Calculated properties

1. boron subarsenide (B6As): r²SCAN ε∞ 7.40
2. V8N [C2/m], (021) surface: r²SCAN work function φ 3.84 eV
3. Er2ZnS4 [Pnma]: r2SCAN+rVV10 formation enthalpy -1.99 eV per atom
4. PbZnF6 [R-3], (01-12) face: HSE06, as a correction to r2SCAN+rVV10 ionization energy (HSE06) 11.54 eV, E_vac − E_CBM (HSE06, most stable face) 7.41 eV